DFT results

Crystal & Case & Method & Remark & Reaction energy before product desorption, relative to the separated reactants [eV] \\
\hline
bare Ru(0001) surface & reaction Ru(tmm)(CO)3 → C7H5O3Ru* + H* (by C-H scission; Ru(tmm)(CO)3 = tricarbonyl(trimethylenemethane)ruthenium) at a full inhibitor layer of 1,2,4-triazole (bound by triazole → C2H3N3*; 3.8 per nm²), less one molecule per cell,, 1.57 nm² cell & r2SCAN+rVV10 & not checked against measurements; the inhibitors move aside, over an unknown barrier & -2.10 \\